DFT results

With PBE, we obtain for zinc metastannate (Pnma) an energy per atom referenced to the R32 structure of 22.93 meV per atom.